1. orthorhombic Y₆NiAl₂ (Immm, orthorhombic): r²SCAN calculated density 4.48 g/cc, E_coh 4.37 eV atom⁻¹, N(E_F) 0.66 per eV per atom
2. rhombohedral TlMnTe₂ (R3m, rhombohedral): r²SCAN calculated density 7.30 g/cc, decomposition energy ΔE_d (compound minus competing phases) 9 meV atom⁻¹, E_coh 2.90 eV atom⁻¹, N(E_F) 0.35 per eV per atom